Calculated properties

1. tetragonal Sr2InGa7 (space group P-4m2, #115): DFT-r2SCAN C44 23.8 GPa
2. monoclinic AlSi2Te6 (space group C2/c, #15): r2SCAN+rVV10 C46 -0.3 GPa
3. monoclinic Rh2Al8Ge (space group C2/m, #12): DFT-r2SCAN C15 0.2 GPa
4. zeta-MnZn13: DFT-r2SCAN C25 0.4 GPa, C35 -5.5 GPa